Simulation summary

chalcopyrite CuGaTe$_{2}$ (I-42d) (+1% strain along the [110] axis, no transverse cell relaxation) was studied in DFT-HSE06, where its average nearest-neighbour interatomic distance equals 2.613 Å, its minimum first-shell distance around Te equals 2.602 Å and its maximum first-shell bond length around tellurium equals 2.652 Å.

Rh2NiCuAl4 (Amm2) (on the lattice of Co2NiCuAl4) was studied in DFT-r2SCAN, where its average nearest-neighbour interatomic distance equals 2.460 Å and its avg. NN distance at the Rh site (14 neighbors) equals 2.645 Å.

Within DFT-PBEsol, FLuO (R-3m) (with the lattice vectors of TbOF) is found to have an average nearest-neighbour interatomic distance of 2.304 Å and an avg. NN distance at the Lu site (8 neighbors) of 2.357 Å.

Mn$_{7}$Pt (P-6m2) (with the lattice vectors of PtNi$_{7}$) was studied in DFT-PBEsol, where its average nearest-neighbour interatomic distance equals 2.433 Å and its avg. NN distance at the Mn site (12 neighbors) equals 2.501 Å.

BaPd$_{2}$Sb$_{2}$Zr (P-3m1) (+3% biaxial strain in (0001), no Poisson relaxation) was studied in DFT-r2SCAN, where its average nearest-neighbour interatomic distance equals 2.960 Å, its minimum first-shell distance around Sb equals 2.808 Å and its maximum first-shell bond length around antimony equals 3.595 Å.

Mo$_{4}$Ru$_{3}$ (I4/mmm) (with the lattice vectors of W$_{3}$Mo$_{4}$) was studied in DFT-r2SCAN, where its average nearest-neighbour interatomic distance equals 2.654 Å and its avg. NN distance at the Ru site (8 neighbors) equals 2.768 Å.

Within DFT-r2SCAN, Cr$_{5}$Ta$_{3}$ (Cmmm) (+3% strain along the [010] axis, no transverse cell relaxation) is found to have an average nearest-neighbour interatomic distance of 2.600 Å, a minimum first-shell distance around Cr of 2.575 Å and a maximum first-shell bond length around chromium of 3.143 Å.

3R graphite (C) (+2.4% strain along the [1-100] axis, no transverse cell relaxation) was studied in rev-vdW-DF2, where its average nearest-neighbour interatomic distance equals 1.434 Å, its minimum first-shell distance around C equals 1.434 Å and its maximum first-shell bond length around carbon equals 1.454 Å.

1T-PtSe2 (P-3m1) (+2.25% biaxial strain in the (0001) plane, other dimensions held) was studied in r²SCAN+D3(BJ), where its average nearest-neighbour interatomic distance equals 2.537 Å, its minimum first-shell distance around Se equals 2.537 Å and its maximum first-shell bond length around selenium equals 2.537 Å.

O$_{2}$Sc$_{3}$Sn (P6$_{3}$/mmc) (shear strain of +0.75% between the [0001] and [1-100] directions) was studied in DFT-r2SCAN, where its average nearest-neighbour interatomic distance equals 2.367 Å, its minimum first-shell distance around Sn equals 2.997 Å and its maximum first-shell bond length around tin equals 3.219 Å.

Mo$_{6}$Ru$_{7}$ (R-3m) (with the lattice vectors of Mo$_{6}$Co$_{7}$) was studied in DFT-r2SCAN, where its average nearest-neighbour interatomic distance equals 2.433 Å and its average distance from the Ru site to its first coordination shell equals 2.568 Å.

CCdMnTi$_{2}$ (I4/mmm) (with the lattice vectors of Sc$_{2}$MnCdC) was studied in DFT-r2SCAN, where its average nearest-neighbour interatomic distance equals 2.318 Å and its avg. NN distance at the Ti site (2 neighbors) equals 2.303 Å.